DFT results

When orthorhombic La2NiSi3 (Pmm2) (lattice fixed to that of Sr2NiSi3) is calculated with HSE, the computed energy gap is 0.0 eV.
We ran BEEF-vdW on cubic Li2CdIn (F-43m) and found that its computed energy gap is 0.0 eV.
We ran HSE on tetragonal Ca10CuAg (I4/mmm) (under biaxial strain of +1.2% in the (110) plane) and found that its computed energy gap is 0.0 eV.
When InGa5Se5S (Cm) (at 4 GPa) is calculated with HSE06+D3(BJ), the computed energy gap is 1.4 eV.